DFT results

Within HSE06, a C_Si center in quartz (SiO2) (P3221) (charge -1, spin 1/2, about C1 symmetry, nucleus: O with 1 C at 1.33 Å and 1 Si at 1.60 Å, 1.33 Å from the atom with the most spin) (remark: this charge is never the stable one) is found to have a p contribution to the site's PAW-sphere spin magnetisation of 0.045 electrons.
Interstitial H next to interstitial H in alpha-Al2O3 (R-3c) (charge +1, spin 1/2, about C1 symmetry, nucleus: O with 4 Al at 1.87 to 2.01 Å and 1 H at 1.94 Å, 1.94 Å from the atom with the most spin) was studied in HSE06 (remark: this charge is never the stable one), where its p contribution to the site's PAW-sphere spin magnetisation equals 0.046 electrons.
C on O's site next to Si on Hf's site in monoclinic HfO2 (P21/c) (charge +3, spin 1/2, on the O site with 3 Hf at a mean 2.08 Å, about C1 symmetry, nucleus: O with 1 C at 1.33 Å and 2 Hf at 2.11 to 2.32 Å, 1.33 Å from the atom with the most spin) was studied in HSE06, where its p contribution to the site's PAW-sphere spin magnetisation equals 0.092 electrons.
Within HSE06, the C_Si–O_i center in beta-Si3N4 (charge -1, spin 1/2, about C1 symmetry, nucleus: N with 2 Si at 1.71 Å, with the most spin) (remark: this charge is never the stable one) is found to have a p contribution to the site's PAW-sphere spin magnetisation of 0.508 electrons.